When ZnSiAs2 (I-42d) is measured, the smallest direct gap is 2.13 eV (chalcopyrite, 300 K, A transition, pseudodirect material). When chalcopyrite ZnSiAs2 in I-42d (start: HSE06) is calculated with G0W0@HSE06, the smallest direct quasiparticle gap from G0W0 on top of HSE06 is 2.07 eV and the E_g^dir − E_g (HSE06+G0W0) is 0.00 eV.